First-principles data

La4O4Se3 (Amm2, no. 38); DFT (r2SCAN); energy spacing of the two uppermost valence bands: 0.00 eV
KIn2Br3 (I4/mmm); r2SCAN+rVV10; energy spacing of the two uppermost valence bands: 0.28 eV
Ag2GeO3 (Cmc2_1, no. 36); DFT (r2SCAN); energy spacing of the two uppermost valence bands: 0.00 eV
FrNa2NbS4 (I-42m); r2SCAN+rVV10; energy spacing of the two uppermost valence bands: 0.00 eV
Rb5H3Cl2 (C2/m, no. 12); r2SCAN+rVV10; energy spacing of the two uppermost valence bands: 0.17 eV
KCu2NbS4 (Ama2); DFT (r2SCAN); energy spacing of the two uppermost valence bands: 0.00 eV
C10H12S3 (C2/m, no. 12); r2SCAN+rVV10; energy spacing of the two uppermost valence bands: 0.01 eV
Cu2ZrTeS2 (C2/m, no. 12); DFT (r2SCAN); energy spacing of the two uppermost valence bands: 0.58 eV
NbOICl2 (C2); r2SCAN+rVV10; energy spacing of the two uppermost valence bands: 0.12 eV
Li6NBrCl2 (C2/m, no. 12); DFT (r2SCAN); energy spacing of the two uppermost valence bands: 0.01 eV
RbLi2PSe4 (I-42m, no. 121); r2SCAN+rVV10; energy spacing of the two uppermost valence bands: 0.03 eV
PHS2 (Pna21); r2SCAN+rVV10; energy spacing of the two uppermost valence bands: 0.00 eV